DFT results

transition-state theory on r2SCAN+rVV10 (no better than guessing on published processes) predicts that the initial uptake of bis(ethylcyclopentadienyl)ruthenium after the inhibitor methanethiol (100 Pa; a full layer wherever it stays) on bare Cu(111) versus methylated amorphous SiO2 (SiOCH model) with 2.8 Si-CH3 per nm² and 1.4 OH per nm² (at 10 Pa precursor) (remark: this method missed its lab check on sticking probabilities; first steps on ideal surfaces, not a film's selectivity; one patch of a glass that a learned potential made; the limits are for a further step that takes 1 s or no time; the slab may have a lower form; this approach missed its lab check on selectivity) has a lower limit of log10 of the uptake rate on Cu(111) over that on SiOCH (150 °C) of -2.5 and a upper limit of log10 of the uptake rate on Cu(111) over that on SiOCH (150 °C) of 1.4.